Calculated properties

We ran r²SCAN on a neutral Ru vacancy in Y3RuAl3Sn2 (P-62m) (Ru-rich) and found that its defect formation energy without geometry optimisation is 3.28 eV and its change in net magnetic moment is 0.0 Bohr magnetons.

When a neutral Mo vacancy in A15 Mo3Si (Pm-3n) (Mo-rich) is calculated with r²SCAN, the defect formation energy without geometry optimisation is 2.80 eV and the change in net magnetic moment is 0.0 Bohr magnetons.

When the neutral point defect V_Sm in SmCo2In (Pmma, No. 51) (Sm-rich) is calculated with r²SCAN, the defect formation energy without geometry optimisation is 2.88 eV and the net magnetic moment change without the 4f contribution is 0.4 Bohr magnetons.

When the neutral point defect V_Tm in TmNiC2 (Amm2, No. 38) (Tm-rich) is calculated with r²SCAN, the defect formation energy without geometry optimisation is 4.18 eV and the net magnetic moment change without the 4f contribution is 0.0 Bohr magnetons.

When a neutral Ag vacancy in Sr2LaAgSe4 (P2/m) (Ag-rich) is calculated with r²SCAN+rVV10, the defect formation energy without geometry optimisation is 1.06 eV.

When the neutral point defect V_Ti in B19 TiAu (Ti-rich) is calculated with r²SCAN, the defect formation energy without geometry optimisation is 2.15 eV and the change in net magnetic moment is 2.5 Bohr magnetons.

We ran r²SCAN+rVV10 on the neutral point defect V_Ag in AgInTeSe (I212121, No. 24) (Ag-rich) and found that its defect formation energy without geometry optimisation is 0.88 eV.

When the neutral point defect V_Sb in ordered Ga0.5Al0.5Sb (P-4m2, No. 115) (Sb-rich) is calculated with r²SCAN+rVV10, the defect formation energy without geometry optimisation is 4.16 eV.

When a neutral Co vacancy in thiospinel Ni2CoS4 (Fd-3m) (Co-rich) is calculated with r²SCAN, the defect formation energy without geometry optimisation is 2.08 eV and the change in net magnetic moment is -0.7 Bohr magnetons.

When the neutral point defect V_Sc in Sc2Hf3N4 (P-3m1, No. 164) (Sc-rich) is calculated with r²SCAN, the defect formation energy without geometry optimisation is 5.37 eV and the change in net magnetic moment is 0.0 Bohr magnetons.

We ran r²SCAN on the neutral point defect V_Zr in Zr5MnSb3 (P-62m, No. 189) (site 3g at 0.71 0 0.5, Zr-rich) and found that its defect formation energy without geometry optimisation is 1.99 eV and its change in net magnetic moment is 0.0 Bohr magnetons.

We ran r²SCAN on the neutral point defect V_Ga in ordered Ga0.25Al0.75P (P-43m, No. 215) (Ga-rich) and found that its defect formation energy without geometry optimisation is 5.00 eV and its change in net magnetic moment is 3 Bohr magnetons.

When a neutral V vacancy in TiV8 (C2/m) (site 4i at 0.33 0 0.01, V-rich) is calculated with r²SCAN, the defect formation energy without geometry optimisation is 2.68 eV and the change in net magnetic moment is 3.5 Bohr magnetons.

We ran r²SCAN on the neutral point defect V_C in alpha-tungsten carbide (C-rich) and found that its defect formation energy without geometry optimisation is 2.75 eV and its change in net magnetic moment is 0.0 Bohr magnetons.

When a neutral S vacancy in CuHg2InS4 (Pmn21) (site 2a at 0 0.16 0.65, S-rich) is calculated with r²SCAN, the defect formation energy without geometry optimisation is 2.96 eV and the change in net magnetic moment is 0.0 Bohr magnetons.

When the neutral point defect V_As in Sr3Al2As4 (C2/c, No. 15) (site 8f at 0.16 0.08 0.57, As-rich) is calculated with r²SCAN+rVV10, the defect formation energy without geometry optimisation is 3.79 eV and the change in net magnetic moment is 1 Bohr magnetons.

We ran r²SCAN on the neutral point defect V_Si in CaZn2Si2 (I4/mmm, No. 139) (Si-rich) and found that its defect formation energy without geometry optimisation is 1.03 eV.

We ran r²SCAN on the neutral point defect V_Y in Y8Co5 (P21/c, No. 14) (site 4e at 0.48 0.68 0.82, Y-rich) and found that its defect formation energy without geometry optimisation is 2.91 eV and its change in net magnetic moment is 0.5 Bohr magnetons.

We ran r²SCAN on the neutral point defect V_Zn in YScZnAl (F-43m, No. 216) (Zn-rich) and found that its defect formation energy without geometry optimisation is 1.47 eV and its change in net magnetic moment is 0.0 Bohr magnetons.

We ran r²SCAN on the neutral point defect V_Si in Cu2HgSiS4 (Pmn21, No. 31) (Si-rich) and found that its defect formation energy without geometry optimisation is 4.85 eV.